First-principles data

Calculations on an N atom (bonded to 2 Si at 1.74 to 1.75 Å and 1 Ga at 1.97 Å; 0.0 Å from the defect's centre; 1.3 Å into the amorphous Si3N4 from the interface at the Ga face (0001) of GaN) at an N dangling bond (backed by two Si and one Ga) (charge 0; spin moment 1 μB; 1.3 Å into the amorphous Si3N4 from the interface at the Ga face (0001) of GaN) in a stack of GaN capped with Si3N4 on its polar surfaces with HSE (remark: one small model of the interface; the carrier is trapped on other atoms nearby) yield a q_N (IAO, ground state) of -1.00 e.
With HSE, we obtain for an N atom (bonded to 4 Ga at 1.88 to 2.01 Å; 3.3 Å from the defect's centre; 3.4 Å into the GaN from the interface) at an N vacancy (charge +3; 4.4 Å into the GaN from the interface) in a stack of SiO2 on (1-100)-oriented GaN (remark: one small model of the interface) a q_N (IAO, ground state) of -0.84 e.